Computed values

Task: estimate the r²SCAN result for ordered HfTe0.75Se0.25 (space group C2).
Answer: ΔE_mix vs. I41md HfSe and I41md HfTe 39.04 meV per atom

Q: What does mBEEF give for ordered HfTe0.25Se0.75 (space group C2)?
A: The ΔE_mix vs. I41md HfSe and I41md HfTe is 40.40 meV per atom.